First-principles data

orthorhombic titanium monosilicide (#62), Ca impurity, Δμ$_{i}$ ≤ 0 and vacancy E$_{f}$ ≥ 0 as the only bounds on the rich limits, no limits from other compounds
functional: r2SCAN
remark: this method missed its lab check; this route is in doubt
Ti-rich equilibrium activation enthalpy of diffusion via V_Si, with its most stable site as the zero of energy: 3.32 eV
Q (V_Si mechanism, equilibrium, Si-rich, from the most stable site): 8.15 eV

orthorhombic rhodium monosilicide (#62), Ge impurity, Δμ$_{i}$ ≤ 0 and vacancy E$_{f}$ ≥ 0 as the only bounds on the rich limits, no limits from other compounds
functional: r2SCAN
remark: this method missed its lab check
Rh-rich equilibrium activation enthalpy of diffusion via V_Si, with its most stable site as the zero of energy: 2.36 eV
Q (V_Si mechanism, equilibrium, Si-rich, from the most stable site): 4.05 eV

ZrSi2 (Cmcm), dissolved Ge, rich limits set by the pure elements or spontaneous vacancies, ignoring other compounds
functional: PBEsol on r2SCAN geometries
remark: the same calculation in r2SCAN missed its lab check
Zr-rich equilibrium activation enthalpy of diffusion via V_Si, with its most stable site as the zero of energy: 1.12 eV
Q (V_Si mechanism, equilibrium, Si-rich, from the most stable site): 2.26 eV

tetragonal moly disilicide (#139), In impurity, Δμ$_{i}$ ≤ 0 and vacancy E$_{f}$ ≥ 0 as the only bounds on the rich limits, no limits from other compounds
functional: optB86b-vdW on r2SCAN geometries
remark: the same calculation in r2SCAN missed its lab check; may not be converged with the cell's size; this route is in doubt
Mo-rich equilibrium activation enthalpy of diffusion via V_Si, with its most stable site as the zero of energy: 2.13 eV
Q (V_Si mechanism, equilibrium, Si-rich, from the most stable site): 2.82 eV

hexagonal niobium disilicide (#180), Bi impurity, Δμ$_{i}$ ≤ 0 and vacancy E$_{f}$ ≥ 0 as the only bounds on the rich limits, no limits from other compounds
functional: RPBE on r2SCAN geometries
remark: the same calculation in r2SCAN missed its lab check
Nb-rich equilibrium activation enthalpy of diffusion via V_Si, with its most stable site as the zero of energy: 1.88 eV
Q (V_Si mechanism, equilibrium, Si-rich, from the most stable site): 2.67 eV

RuSi (Pm-3m), dissolved Mo, rich limits set by the pure elements or spontaneous vacancies, ignoring other compounds
functional: RPBE on r2SCAN geometries
remark: the same calculation in r2SCAN missed its lab check; this route is in doubt
Ru-rich equilibrium activation enthalpy of diffusion via V_Si, with its most stable site as the zero of energy: 4.73 eV
Q (V_Si mechanism, equilibrium, Si-rich, from the most stable site): 6.14 eV